Calculated properties

Formula & Symmetry & Case & Theory & Remark & Result & experiment \\
\hline
[Fe(C2H4NO2)(H2O)4]⁺(aq) + C2H4NO2⁻(aq) ⇌ [Fe(C2H4NO2)2(H2O)2](aq) + 2 H2O & - & ligand, in any protonation state: glycinate & r2SCAN-D4/SMD//B3LYP-D4 with no outer waters & the same calculation in ωB97M-V/SMD missed its lab check; the method's mean absolute error on like measurements is 10.1 log units & log10 of the complex formation constant at 25 °C 10.0 & - \\
perovskite phase of PbTiO3 & - & (111) film at -2% biaxial strain, space group P1, pseudocubic axes a ≤ b ≤ c, single domain at 0 K and fixed strain & r2SCAN+rVV10 with PBEsol's Born charges and ε∞ & this method missed its lab check; functionals give different space groups; the cell is polar, so this may be a frozen ferroelectric's response; one mode may be slightly unstable & effective dielectric constant perpendicular to the film plane over a ±1 MV/cm field range 83.2; out-of-plane induced polarization at 1 MV/cm (stiffer sense) 5.35 μC cm⁻²; energy-storage density W at 1 MV/cm normal to the film in the stiffer sense 2.51 J/cm³ & - \\
H/In0.5Ga0.5P(001)-2×2 & - & band of the bend of PH bonded to Ga, In and P (the lower in wavenumber of 2 such; one mode per cell) at the reacting site before the step Zn(CH3)2(g) + H* → ZnCH3* + CH4(g) (at a surface P atom; with one H on each dimer), supercell cross-section 1.3 nm² & rev-vdW-DF2 & not checked against measurements & per-cell infrared absorption intensity for light polarized normal to the surface 0.0 km/mol & - \\
amorphous LaAlO3 with one added W atom & - & charge state q = +2, electron chemical potential at midgap, average over the cells' most stable sites & HSE06 on r2SCAN geometries & not checked against measurements; a learned potential made the glass & E_sol vs. isolated W atom -5.08 eV & - \\
initially bare hexagonal La2O3(0001), after replacing 0.8 O per nm² by 2 Cl each & - & reaction O(surface) + 2 HCl(g) → 2 Cl(surface) + H2O(g), 1.20 nm² cell & RPBE//r2SCAN+rVV10 & not checked against measurements & mean ΔE_rxn from zero up to this coverage -1.76 eV & - \\
monoclinic HfO2 & - & Os_Hf, charge -1, spin 1/2, about C1 symmetry, nucleus: Hf with 7 O at 2.03 to 2.26 Å, 3.33 Å from the atom with the most spin & HSE06 & - & ∫(ρ↑ − ρ↓) dV over the atom's Voronoi cell 0.001 electrons; d-projected spin magnetization within the atom's PAW sphere 0.001 electrons & - \\
the gas-phase dissociative ionization e⁻ + Te(tBu)Cl → TeCl + tBu⁺ + 2 e⁻ & - & - & PBE0-D3(BJ)//ωB97X-D3(BJ) & not checked against measurements & thermodynamic threshold energy at 0 K 8.73 eV & - \\
NH-precovered Rh(111) (7.9 NH per nm²) with adsorbed H2 & - & cell cross-section 1.01 nm^2 & optB88-vdW//rev-vdW-DF2 & the same calculation in rev-vdW-DF2 missed its lab check on clean surfaces; it may split as it lands; it binds differently on the clean surface & change in E_ads with respect to the pristine surface (positive = less strongly bound) 0.27 eV & - \\
interstitial O near the a-Al2O3/a-InGa3Zn2O8 interface & - & amorphous InGa3Zn2O8 layer, 0.2 Å away from interface 1, bonded to 1 oxygen when the charge is +2, and to 2 gallium and 2 zinc when it is -2 & r²SCAN & one site in one model; includes a wider rearrangement of the stack; the defect moves or rebonds away from this site; its depth differs with its charge; the same calculation in HSE06 missed its lab check & Hubbard U of the defect level, U_eff, with q = 0 as the middle charge state -0.02 eV & - \\
diamond cubic Si & No. 227 & Tc_Si, N↑ − N↓ equivalent to 2 μB at q = +1 and 1 μB at q = 0 & r²SCAN & one charge would lose its carrier to a band; this method missed its lab check & ε(+/0) − Ev -0.15 eV; Ec − ε(+/0) 0.92 eV & Si (Fd-3m): defect level below the conduction band = 0.35 eV (for Tc, donor) \\
bare RuAl(110) & - & C atom (bonded to H, C and 2 Co, and to Al of the surface) of intact adsorbed dicobalt hexacarbonyl tert-butylacetylene, coverage 1.00 per nm² & r2SCAN ΔSCF on r2SCAN+rVV10 geometries & not checked against measurements; partly dissociated, with a bond stretched by over 18%; at best metastable, as a reacted form is lower & core-level C 1s binding-energy shift (relative to C bonded to H, C and 2 Co in gaseous CCTBA, after adding the adsorbate-free surface's work function) -1.54 eV; initial-state part of the C 1s shift (relative to C bonded to H, C and 2 Co in gaseous CCTBA, after adding the adsorbate-free surface's work function) 0.74 eV; final-state (screening) part of the C 1s shift (relative to C bonded to H, C and 2 Co in gaseous CCTBA, after adding the adsorbate-free surface's work function) -2.28 eV & - \\
the product complex of the gas-phase silylation TaCp(CO)4 + SiH4 → Ta(SiH3)(CO)4 + CpH & - & singlet & ωB97M-V//ωB97X-D3(BJ) & not checked against measurements & relative enthalpy ΔH at 298 K (isolated reactants taken as zero) 100.6 kJ mol⁻¹ & - \\
an extra K atom in amorphous Ir45Ta55 & - & relaxed from the largest voids, mean over sites & r²SCAN & a learned potential made the glass & atoms-in-molecules (AIM) charge on K at the saddle of the easiest diffusion jump 0.54 e; QTAIM atomic volume of K at the saddle point of the hop with the smallest migration barrier 13.9 Å^3; magnetic moment on K at the transition state for the lowest-energy-barrier hop 0 μB; shortest interatomic distance to K at the saddle point of the minimum-barrier jump 2.65 Å & - \\
adsorbate-free monoclinic ZrO2(001) surface & - & ordered monolayer of the sulfonic acid C12H26O3S (R-SO3H → RSO3* + H*, R = dodecyl, H* on a surface anion), coverage 3.73 molecules nm⁻², 1 per surface cell & rev-vdW-DF2 & - & no. of gauche bonds in tails 0 per cell; average number of bonds formed with the substrate 3 per molecule; avg. bond length, adsorbate O to substrate Zr 2.39 Å & - \\
α-cristobalite SiO2(101) surface with 4.9 single silanol groups/nm² & - & reaction O-Si(SiCl3)Cl2* + H2 → O-SiH(SiCl3)Cl* + HCl (co-reactant's ligand exchange; following O-H* + Si2Cl6 → O-Si(SiCl3)Cl2* + HCl; the grafted Si is bonded to one O of the surface; SiCl3 = trichlorosilyl), slab area 1.63 nm² per cell & r2SCAN+rVV10 & - & E_HOMO (slab, vs. vacuum, before reaction) -7.78 eV; position of the initial slab's lowest empty electronic state relative to E_vac -1.76 eV; Δμz per cell at the TS relative to the surface before reaction (z along the outward normal) 0.19 e Å & - \\
Cu & No. 225 & randomly distributed Br_Cu substitutional defects, N_defects/N_sites = 5.8/100 & LDA on PBEsol geometries & - & density of states at the Fermi level 0.29 states/(eV atom) & - \\
N/Ni2Al3(10-11) adlayer system with atomic N on the Al termination & - & cell cross-section 1.21 nm^2 & rev-vdW-DF2 & not checked against measurements; the surface itself rearranges & mean reaction energy per adsorbate for forming the adlayer from N2(g), at 10.8 nm⁻² -1.46 eV & - \\
amorphous Ga-Zn oxide (Ga:Zn = 5:1) & - & O atom (bonded to 3 Ga; 3.68 Å from the defect) at an O vacancy with two H 2.7 and 4.2 Å away (charge +2; as one H on metal and a hydroxyl; the missing O was bonded to 3 Ga; the metals nearest to the vacant site are Ga at 2.0 Å, Ga at 2.1 Å, Ga at 2.4 Å, Ga at 2.8 Å and Ga at 3.4 Å) & LAK on r2SCAN geometries & such values missed their lab check; a learned potential made the glass & ¹⁷O QCC (C_Q) 4.43 MHz & - \\
AlN with dual cation substitution by Zn (16.7%) and Zr (16.7%) in the layered-hexagonal (h-BN-type) phase, layers held planar & - & -1% biaxial strain relative to the wurtzite phase's (0001) plane, one Al32Zn8Zr8N48 SQS cell & r2SCAN+rVV10 & not checked against measurements & energy relative to the wurtzite film 376.3 meV per formula unit & - \\
reactant complex of the gas-phase abstraction Pt(CH3)3Cp + H → Pt(CH2)(CH3)2Cp + H2 & - & multiplicity = 2 & ωB97X-D3(BJ) & - & S − S(separated reactants) at 298 K and 1 bar -55.4 J/(mol K) & - \\
wurtzite GaN & - & F_N–In_Ga pair, charge +2, atom: In with 3 N at 2.06 to 2.07 Å and 1 F at 2.27 Å, part of the defect & r2SCAN ΔSCF & such values missed their lab check, which had only other elements & ΔEB(In 3d) relative to In_Ga (q = 0) 1.56 eV; In 3d BE shift due to initial-state effects, relative to the In-on-Ga defect at q = 0 1.50 eV; core-hole screening contribution to the In 3d binding-energy shift with respect to substitutional In_Ga with charge 0 0.06 eV & - \\
reaction I2* → 2 I* on Si-terminated MnP-type RhSi(011) (axes b < a < c) precovered with 8.8 Cl per nm² & - & cell cross-section 1.58 nm^2 & harmonic transition-state theory on rev-vdW-DF2 & this method missed its lab check on clean surfaces' barriers; the saddle has no imaginary mode on a rigid slab; any barrier to entering the layer is left out & log10 γ (reaction probability per gas-phase collision with the surface, no blocking by the layer, 300 °C) -2.5 & - \\
Ge(100)-(2×1), with one Cl on each dimer atom & - & recoil ejection of GeCl from the surface, kick 50° from the outward normal at a random open azimuth to the group GeCl as a whole, which has 3 Ge-Ge bonds to the surface and whose Ge lies 2.03 Å below the highest atom, 1.28 nm² cell at 0 K, one trajectory after a recoil of 10.4 eV & r2SCAN molecular dynamics & - & mag. moment on the GeCl (atomic spheres, 19.91 fs) 0.00 μB; mag. moment on the GeCl (atomic spheres, 40.08 fs) 0.22 μB; mag. moment on the GeCl (atomic spheres, 61.48 fs) 0.16 μB; mag. moment on the GeCl (atomic spheres, 84.84 fs) 0.10 μB; mag. moment on the GeCl (atomic spheres, 106.15 fs) 0.01 μB; mag. moment on the GeCl (atomic spheres, 126.77 fs) 0.00 μB & - \\
amorphous InGaZnO4 surface carrying 6.9 × 10¹⁴ OH/cm² & - & band of the O-H stretch of OH bonded to Ga and In (one mode per cell) at the reacting site before the step O-H* + O-AlMe2* → (O)2AlMe* + CH4 (earlier: AlMe3 monomer binds at O-H and loses Me as CH4), supercell cross-section 1.2 nm² & PBEsol & not checked against measurements; one small patch, and a learned potential made the glass & per-cell infrared absorption intensity for light polarized normal to the surface 25 km/mol & - \\
gallium zinc oxide (amorphous, 1 Ga per 2 Zn) & - & Zn atom (bonded to 4 O at 1.89 to 2.20 Å), quenched structure 5, no defects & r²SCAN & such values missed their lab check; a learned potential made the glass & C_Q(⁶⁷Zn) 29.6 MHz; ηQ 0.12 & - \\
dissociation of adsorbed N2O into adsorbed N2 and O on CO-precovered Ru(0001) (9.8 CO per nm²) & - & cell cross-section 1.02 nm^2 & optB88-vdW//rev-vdW-DF2 & not checked against measurements & reaction energy with each species adsorbed separately -2.81 eV & - \\
a-Al2O3/a-SiO2 interface with a nearby oxygen vacancy & - & 0.9 Å into the amorphous SiO2 from interface 1, total charge 0, reaction: Si-Si + a free H atom → Si• + H-Si, or a bridge of H & HISS & one path at one site in one model; the reactants have a lower arrangement; not checked against measurements & initial-state energy relative to the neutral site and a free H atom 0.00 eV & - \\
reaction Al(Me-amd)Cl2* → AlCl2* + Me-amd* on Al/Cu-terminated θ-CuAl2(101) & - & Me-amd: N,N'-dimethylacetamidinate & RPBE//rev-vdW-DF2 & - & reaction barrier measured from the adsorbed reactant 0.37 eV; TS energy vs. gas-phase reactant 0.29 eV & - \\
Ir(111) surface under thermal ALD of Ir with IrH(CO)4 and 1,3-cyclohexadiene supplied in turn & - & doses: 10 Pa for 2 s then 100 Pa for 10 s, with 5 s purges, chd: 1,3-cyclohexadiene & a mean-field microkinetic model on RPBE//rev-vdW-DF2 (worse than guessing on published processes) & this model missed its lab check; the model has no sink for the precursor's carbon, so any that stays limits growth; unlimited, CVD-like growth from an endless supply of gas, with solid C favoured & net growth per cycle (GPC) of Ir at 400 °C 120000 atoms/nm² & - \\
the reaction Mo(CH3NCH2)* → Mo* + CH3NCH2* on Si-terminated Mo5Si3(110) & - & - & harmonic transition-state theory on optB88-vdW//rev-vdW-DF2 & the same calculation in rev-vdW-DF2 missed its lab check on barriers & log10(kf/s⁻¹) at 200 °C -3.0; log10(kf/s⁻¹) at 300 °C -0.2; log10(kf/s⁻¹) at 400 °C 1.8; log₁₀(k_−1/s⁻¹), reverse step, per site with θ = 1 for each reacting adsorbate, T = 300 °C 0.3 & - \\
the reaction CF3C(O)CHC(CF)O* → CF2C(O)CHC(CF)O* + F* on Al/Cu-terminated η2-CuAl(001) (axes b < c < a) & - & - & rev-vdW-DF2 & this method missed its lab check & reaction barrier measured from the adsorbed reactant 0.24 eV & - \\
amorphous In-Ga-Zn oxide (In:Ga:Zn = 3:2:1) & - & Ga atom (neighbours O at 1.82, 1.86, 1.88 and 1.93 Å; nearest metal In at 3.10 Å; 3.34 Å from the defect) at an O vacancy holding one H (charge 0; as H on metal; the missing O was bonded to 4 In; nearest metals In at 2.1 Å, In at 2.1 Å, In at 2.1 Å, In at 2.6 Å and In at 2.9 Å) & LAK on r2SCAN geometries & a learned potential made the glass; it may ionize in a larger cell; this form is never the stable one in HSE06 & integrated s spin density within the atom's PAW sphere 0.001 electrons; α minus β p-electron population in the atom's PAW sphere 0.000 electrons; local d spin magnetization in the PAW sphere 0.002 electrons & - \\